Simulation summary

| compound | space group | functional | remark | net moment [μB per atom] |
|---|---|---|---|---|
| BaHg | #221 | r2SCAN meta-GGA | - | 0.00 |
| YInTe3 | #160 | optB86b-vdW | - | 0.00 |
| SnICl | #31 | rev-vdW-DF2 | - | 0.00 |
| Zn4In2O7 | P63/mmc | r2SCAN meta-GGA | - | 0.00 |
| Sr2FeH6 | #225 | r2SCAN+rVV10 | - | 0.00 |
| Na5(HPO4)(PO4) | Cm | r2SCAN meta-GGA | - | 0.00 |
| kotoite-type magnesium orthoborate | - | r2SCAN meta-GGA | - | 0.00 |
| Ca2Ir2Ge | #71 | r2SCAN+rVV10 | - | 0.00 |
| NaCdP | #62 | HSE06+D3 | - | 0.00 |
| Na2(NO2)(NO3) | #1 | r2SCAN meta-GGA | - | 0.00 |
| CeNi2Zn | #225 | DFT (PBEsol) | - | 0.00 |
| K3Li2Th3P4 | #166 | r2SCAN+rVV10 | - | 0.00 |
| ordered TlBr0.75Cl0.25 | #123 | r2SCAN+rVV10 | - | 0.00 |
| TiO(SO4) | C2/c | r2SCAN+D4 | - | 0.00 |
| CaC2-type lutetium dicarbide | #139 | r2SCANh | - | 0.00 |
| IBrCl | #14 | r2SCAN+rVV10 | - | 0.00 |
| niobium iron antimonide (NbFeSb) | #216 | r2SCAN meta-GGA | - | 0.00 |
| Dy2ZrS4 | Cmmm | DFT (PBEsol) | 4f moments left out | 0.00 |
| Lu2PBr2 | #164 | r2SCAN+rVV10 | - | 0.00 |
| Na2PdSe2 | #63 | r2SCAN meta-GGA | - | 0.00 |
| Ta2NiH | #140 | r2SCAN meta-GGA | - | 0.00 |
| KCuBeCl4 | #82 | r2SCAN meta-GGA | - | 0.00 |
| TiMo2AlC2 | #194 | DFT (PBEsol) | - | 0.00 |
| ordered CsHg2.5Cd0.5 | #38 | r2SCAN+rVV10 | - | 0.00 |